4H-SiC (P6_3mc), O interstitial defect neighboring a Sc atom occupying a Si lattice site, 4H polytype, charge 0, spin 1/2, on the quasi-cubic site of Si, about Cs symmetry, nucleus: Sc with 1 O at 2.03 Å and 5 C at 2.08 to 2.77 Å, part of the defect, 2.42 Å from the atom with the most spin | r2SCAN on HSE06 geometries | Voronoi atomic spin population ρ 0.072 electrons
A-La2O3, Fe atom occupying a La lattice site, charge 0, spin 5/2, about C3v symmetry, nucleus: Fe with 4 O at 1.90 to 1.93 Å, part of the defect and with the most spin | PBEsol on HSE06 geometries | Voronoi atomic spin population ρ 3.905 electrons